Calculations on an intact H2 molecule in the interstitial space of amorphous In–Ga–Zn oxide (In/Ga/Zn = 3/2/1) (averaged over void-adjacent sites) with HISS + transition-state theory with r2SCAN prefactors (remark: a learned potential made the glass; not checked against measurements) yield a log10(Γ/s⁻¹) for H2 site-to-site hopping via the lowest barrier, q = 0, T = 100 °C of -0.7, a log10(Γ/s⁻¹) for H2 site-to-site hopping via the lowest barrier, q = 0, T = 250 °C of 3.1 and a log10(Γ/s⁻¹) for H2 site-to-site hopping via the lowest barrier, q = 0, T = 400 °C of 5.2.
With DD-PBE0 + transition-state theory with r2SCAN prefactors, we obtain for oxygen vacancy in amorphous In–Sn–O (In:Sn = 5:1) (averaged across sites) (remark: a learned potential made the glass; not checked against measurements) a lg(k/s⁻¹) of lowest-barrier vacancy hopping at 100 °C in charge state +2 of 3.3, a lg(k/s⁻¹) of lowest-barrier vacancy hopping at 250 °C in charge state +2 of 6.0 and a lg(k/s⁻¹) of lowest-barrier vacancy hopping at 400 °C in charge state +2 of 7.5.
Calculations on the O-site Cl dopant in a-InGaZnO4 (270 K/ps quench) (averaged across sites) with HSE06 + transition-state theory with r2SCAN prefactors (remark: a learned potential made the glass; not checked against measurements; a lower hop is often missed; one hop doesn't show how mobile it is) yield a log₁₀ of the minimum-barrier Cl site-to-site hop rate (per s), charge +1, at 100 °C of -11.2, a log₁₀ of the minimum-barrier Cl site-to-site hop rate (per s), charge +1, at 250 °C of -4.2 and a log₁₀ of the minimum-barrier Cl site-to-site hop rate (per s), charge +1, at 400 °C of -0.3.
With r2SCAN + transition-state theory, we obtain for the O-site F dopant in amorphous InGaZnO (In/Ga/Zn = 5/1/3) (averaged across sites) (remark: a learned potential made the glass; not checked against measurements; a lower hop is often missed; one hop doesn't show how mobile it is) a log₁₀ of the minimum-barrier F site-to-site hop rate (per s), charge +1, at 100 °C of -5.7, a log₁₀ of the minimum-barrier F site-to-site hop rate (per s), charge +1, at 250 °C of -0.3 and a log₁₀ of the minimum-barrier F site-to-site hop rate (per s), charge +1, at 400 °C of 2.7.
Calculations on the molecular N2 interstitial defect in amorphous GaZnO (Ga/Zn = 5/1) (averaged over void-adjacent sites) with r2SCAN + transition-state theory (remark: a learned potential made the glass; not checked against measurements; a lower hop is often missed; one hop doesn't show how mobile it is) yield a log10(Γ/s⁻¹) for N2 site-to-site hopping via the lowest barrier, q = 0, T = 100 °C of -11.9, a log10(Γ/s⁻¹) for N2 site-to-site hopping via the lowest barrier, q = 0, T = 250 °C of -4.9 and a log10(Γ/s⁻¹) for N2 site-to-site hopping via the lowest barrier, q = 0, T = 400 °C of -1.1.
With r2SCAN + transition-state theory, we obtain for Cl at an interstitial site in amorphous In-Ga-Zn oxide (In:Ga:Zn = 4:1:1 at. ratio) (averaged across sites) (remark: a learned potential made the glass; not checked against measurements; a lower hop is often missed; one hop doesn't show how mobile it is) a log₁₀ of the minimum-barrier Cl site-to-site hop rate (per s), charge -1, at 100 °C of -8.8, a log₁₀ of the minimum-barrier Cl site-to-site hop rate (per s), charge -1, at 250 °C of -2.4 and a log₁₀ of the minimum-barrier Cl site-to-site hop rate (per s), charge -1, at 400 °C of 1.1.
With HSE06 (relaxed in HSE06) + transition-state theory with r2SCAN prefactors, we obtain for H_i defect in amorphous In-Al oxide, cation ratio In:Al = 2:1 (averaged across sites) (remark: a learned potential made the glass; not checked against measurements; only 6 of 12 sites gave a value; in r2SCAN it would probably ionise first at most sites; a larger cell would probably lower r2SCAN's barrier at some sites) a log10 of the rate in Hz at 100 °C for the lowest-barrier hop that takes H off a metal and into a hydroxyl, charge -1 of -0.4, a log10 of the rate in Hz at 250 °C for the lowest-barrier hop that takes H off a metal and into a hydroxyl, charge -1 of 3.4 and a log10 of the rate in Hz at 400 °C for the lowest-barrier hop that takes H off a metal and into a hydroxyl, charge -1 of 5.6.
With HISS + transition-state theory with r2SCAN prefactors, we obtain for an O vacancy occupied by two H in amorphous In-Zn oxide with In:Zn = 1:2 (averaged across sites) (remark: a learned potential made the glass; not checked against measurements; a larger cell would probably lower r2SCAN's barrier at some sites) a log10 of the lowest-barrier hop rate per second, two H on metals → one H on metal + hydroxyl, charge 0, 250 °C of 0.5.
With HSE06 + transition-state theory with r2SCAN prefactors, we obtain for H at an interstitial site in amorphous In-Hf-Zn oxide (In:Hf:Zn = 3:1:2 at. ratio) (averaged across sites) (remark: a learned potential made the glass; not checked against measurements) a log10 proton hopping rate [s⁻¹], lowest-Ea jump to a neighboring O, charge +1, 100 °C of 5.3 and a log10 proton hopping rate [s⁻¹], lowest-Ea jump to a neighboring O, charge +1, 250 °C of 7.5.
With HSE06 + transition-state theory with r2SCAN prefactors, we obtain for O at an interstitial site in amorphous In-Ga-Zn oxide (In:Ga:Zn = 1:2:1 at. ratio) (averaged across sites) (remark: a learned potential made the glass; not checked against measurements; it may sooner change its charge at most sites; a lower hop is often missed) a decimal logarithm of the lowest-barrier hop rate per second for the O–O dimer bond shifting to another pair of O, charge 0, at 100 °C of -7.6, a decimal logarithm of the lowest-barrier hop rate per second for the O–O dimer bond shifting to another pair of O, charge 0, at 250 °C of -1.7 and a decimal logarithm of the lowest-barrier hop rate per second for the O–O dimer bond shifting to another pair of O, charge 0, at 400 °C of 1.6.
Calculations on Cl_O in amorphous In-Zn oxide (In:Zn = 2:1) (averaged across sites) with HSE06 + transition-state theory with r2SCAN prefactors (remark: a learned potential made the glass; not checked against measurements; only 4 of 8 sites gave a value; a lower hop is often missed; one hop doesn't show how mobile it is) yield a log₁₀ of the minimum-barrier Cl site-to-site hop rate (per s), charge +1, at 100 °C of -7.8, a log₁₀ of the minimum-barrier Cl site-to-site hop rate (per s), charge +1, at 250 °C of -1.7 and a log₁₀ of the minimum-barrier Cl site-to-site hop rate (per s), charge +1, at 400 °C of 1.7.
With HISS + transition-state theory with r2SCAN prefactors, we obtain for O_i defect in amorphous In-Ga oxide, cation ratio In:Ga = 1:2 (averaged across sites) (remark: a learned potential made the glass; not checked against measurements; it may sooner change its charge at most sites; a lower hop is often missed) a decimal logarithm of the lowest-barrier hop rate per second for the O–O dimer bond shifting to another pair of O, charge 0, at 100 °C of -11.6, a decimal logarithm of the lowest-barrier hop rate per second for the O–O dimer bond shifting to another pair of O, charge 0, at 250 °C of -4.5 and a decimal logarithm of the lowest-barrier hop rate per second for the O–O dimer bond shifting to another pair of O, charge 0, at 400 °C of -0.5.
With DD-PBE0 + transition-state theory with r2SCAN prefactors, we obtain for O_i defect in amorphous Ga-Zn oxide, cation ratio Ga:Zn = 2:1 (averaged across sites) (remark: a learned potential made the glass; not checked against measurements; a lower hop is often missed) a log10 of the lowest-barrier jump rate of the surplus oxide ion, s⁻¹, charge state -2, T = 100 °C of -0.3, a log10 of the lowest-barrier jump rate of the surplus oxide ion, s⁻¹, charge state -2, T = 250 °C of 3.6 and a log10 of the lowest-barrier jump rate of the surplus oxide ion, s⁻¹, charge state -2, T = 400 °C of 5.7.
Calculations on O at an interstitial site in amorphous In-Ga-Zn oxide (In:Ga:Zn = 3:1:1 at. ratio) (averaged across sites) with HISS + transition-state theory with r2SCAN prefactors (remark: a learned potential made the glass; not checked against measurements; it may sooner change its charge at most sites; a lower hop is often missed) yield a log10 of the lowest-barrier jump rate of the surplus oxide ion, s⁻¹, charge state -2, T = 100 °C of 0.1, a log10 of the lowest-barrier jump rate of the surplus oxide ion, s⁻¹, charge state -2, T = 250 °C of 3.8 and a log10 of the lowest-barrier jump rate of the surplus oxide ion, s⁻¹, charge state -2, T = 400 °C of 5.8.
Calculations on an interstitial N2 molecule in amorphous In-Ga-Zn oxide (In:Ga:Zn = 3:1:2) (mean over sites beside voids) with DD-PBE0 + transition-state theory with r2SCAN prefactors (remark: a learned potential made the glass; not checked against measurements; a lower hop is often missed; one hop doesn't show how mobile it is) yield a log10(Γ/s⁻¹) for N2 site-to-site hopping via the lowest barrier, q = 0, T = 100 °C of -10.4, a log10(Γ/s⁻¹) for N2 site-to-site hopping via the lowest barrier, q = 0, T = 250 °C of -3.9 and a log10(Γ/s⁻¹) for N2 site-to-site hopping via the lowest barrier, q = 0, T = 400 °C of -0.3.
With HSE06 + transition-state theory with r2SCAN prefactors, we obtain for interstitial H in amorphous In2O3 (in cells of 150 atoms) (averaged across sites) (remark: a learned potential made the glass; not checked against measurements; in r2SCAN it would probably ionise first at most sites; a larger cell would probably lower r2SCAN's barrier at most sites) an order of magnitude (log10) of the per-second rate of the lowest-barrier H hop among the metals at 100 °C, charge state -1 of 2.3, an order of magnitude (log10) of the per-second rate of the lowest-barrier H hop among the metals at 250 °C, charge state -1 of 5.4 and an order of magnitude (log10) of the per-second rate of the lowest-barrier H hop among the metals at 400 °C, charge state -1 of 7.2.
Calculations on F on O's site in amorphous In-Ga-Zn oxide (In:Ga:Zn = 2:2:1) (mean over sites) with DD-PBE0 + transition-state theory with r2SCAN prefactors (remark: a learned potential made the glass; not checked against measurements; a lower hop is often missed; one hop doesn't show how mobile it is) yield a log₁₀ of the minimum-barrier F site-to-site hop rate (per s), charge +1, at 100 °C of -9.5, a log₁₀ of the minimum-barrier F site-to-site hop rate (per s), charge +1, at 250 °C of -3.0 and a log₁₀ of the minimum-barrier F site-to-site hop rate (per s), charge +1, at 400 °C of 0.6.
With DD-PBE0 + transition-state theory with r2SCAN prefactors, we obtain for H at an interstitial site in amorphous In-Ga-Zn oxide (In:Ga:Zn = 1:1:2 at. ratio) (averaged across sites) (remark: a learned potential made the glass; not checked against measurements; leaves out hops that are too fast for the theory, which lowers the mean) a log10 proton hopping rate [s⁻¹], lowest-Ea jump to a neighboring O, charge +1, 400 °C of 8.0.
With HISS + transition-state theory with r2SCAN prefactors, we obtain for H at an interstitial site in amorphous In-Sn-Zn oxide (In:Sn:Zn = 3:1:2 at. ratio) (averaged across sites) (remark: a learned potential made the glass; not checked against measurements; in r2SCAN it would probably ionise first at some sites; a larger cell would probably lower r2SCAN's barrier at some sites) an order of magnitude (log10) of the per-second rate of the lowest-barrier H hop among the metals at 100 °C, charge state -1 of 1.2 and an order of magnitude (log10) of the per-second rate of the lowest-barrier H hop among the metals at 250 °C, charge state -1 of 4.6.
Calculations on an O vacancy with one H inside, in amorphous InSiO (cation ratio In:Si = 14:1) (averaged across sites) with HSE06 (relaxed in HSE06) + transition-state theory with r2SCAN prefactors (remark: a learned potential made the glass; not checked against measurements; in r2SCAN it would probably ionise first at some sites) yield a log10 of the rate in Hz at 100 °C for the lowest-barrier hop that takes H off a metal and into a hydroxyl, charge +1 of -0.1, a log10 of the rate in Hz at 250 °C for the lowest-barrier hop that takes H off a metal and into a hydroxyl, charge +1 of 3.7 and a log10 of the rate in Hz at 400 °C for the lowest-barrier hop that takes H off a metal and into a hydroxyl, charge +1 of 5.8.
Calculations on an O vacancy with one H inside, in amorphous InYO (cation ratio In:Y = 5:1) (averaged across sites) with HISS + transition-state theory with r2SCAN prefactors (remark: a learned potential made the glass; not checked against measurements; in r2SCAN it would probably ionise first at some sites) yield an order of magnitude (log10) of the per-second rate of the lowest-barrier H hop among the metals at 100 °C, charge state +1 of -5.3, an order of magnitude (log10) of the per-second rate of the lowest-barrier H hop among the metals at 250 °C, charge state +1 of 0.1 and an order of magnitude (log10) of the per-second rate of the lowest-barrier H hop among the metals at 400 °C, charge state +1 of 3.1.
With r2SCAN + transition-state theory, we obtain for O_i defect in amorphous Ga-Zn oxide, cation ratio Ga:Zn = 1:5 (averaged across sites) (remark: a learned potential made the glass; not checked against measurements; it may sooner change its charge at most sites; a lower hop is often missed) a decimal logarithm of the lowest-barrier hop rate per second for the O–O dimer bond shifting to another pair of O, charge 0, at 100 °C of -0.6, a decimal logarithm of the lowest-barrier hop rate per second for the O–O dimer bond shifting to another pair of O, charge 0, at 250 °C of 3.4 and a decimal logarithm of the lowest-barrier hop rate per second for the O–O dimer bond shifting to another pair of O, charge 0, at 400 °C of 5.6.
Calculations on an O vacancy with one H inside, in amorphous SnZnO (cation ratio Sn:Zn = 1:1) (averaged across sites) with DD-PBE0 + transition-state theory with r2SCAN prefactors (remark: a learned potential made the glass; not checked against measurements; in r2SCAN it would probably ionise first at some sites) yield a log10 of the rate in Hz at 100 °C for the lowest-barrier hop that takes H off a metal and into a hydroxyl, charge +1 of 1.4, a log10 of the rate in Hz at 250 °C for the lowest-barrier hop that takes H off a metal and into a hydroxyl, charge +1 of 4.8 and a log10 of the rate in Hz at 400 °C for the lowest-barrier hop that takes H off a metal and into a hydroxyl, charge +1 of 6.7.